## Ir9ZrSc2 (P4/mmm, no. 123)
r²SCAN results
Bader volume averaged over Sc sites: 8.7 Å^3
Bader volume averaged over Zr sites: 10.8 Å^3
Bader volume averaged over Ir sites: 17.1 Å^3

## Al3RhMg3Ge2 (P-62m, no. 189)
r²SCAN results
L*: 78
CIE 1976 a* coordinate: 1
CIE 1976 b* coordinate: 4
CIELAB chroma C*: 4

## VTi (P21/m, no. 11)
r²SCAN results
Bader volume averaged over Ti sites: 14.2 Å^3
Bader volume averaged over V sites: 17.5 Å^3

## Sc3Pt4Ga4 (Immm)
r²SCAN results
enthalpy of formation: -1.00 eV atom⁻¹

## C32H26CrN6S8 (P-1, no. 2)
r2SCAN+rVV10 results
magnetic moment on the chromium atom: 2.25 Bohr magnetons

## Ti2TaSn (Cmcm)
r²SCAN results
resistivity × MFP, worst axis: 16.5 ×10⁻¹⁶ Ω m²

## Ni2EuSi2N (I4/mmm, no. 139), 151Eu Mössbauer effect
r²SCAN results
Eu IS vs. EuF3: -9.3 mm/s
Eu Mössbauer quadrupole coupling constant e²qQ: 7.70 mm/s
electric field gradient Vzz at Eu: 6.13 ×10²¹ V/m²
europium electric field gradient (EFG) asymmetry parameter: 0.01

## Al2Ni4Y2Ca (C2/m, no. 12)
r²SCAN results
interband contribution to ε2 at 3 eV: 9.9
interband contribution to ε2 at 5 eV: 4.3